Simulation summary

Formula; Symmetry; Case; Method; Calculated band gap [eV]; lab value
InGaAlAs3; -; thin film exposing the (100) face, thickness ≈ 8 Å, indexed as {100} in the underlying tetragonal cell, Sb substituted for the outermost As; DFT (PBEsol); 0.30; -
ordered Ge0.3Si0.7; Imm2, #44; -; DFT (PBE); 0.51; Ge0.3Si0.7 (alloy, amorphous): optical gap = 1.5 eV (film, hydrogenated (a-Si1-xGex:H))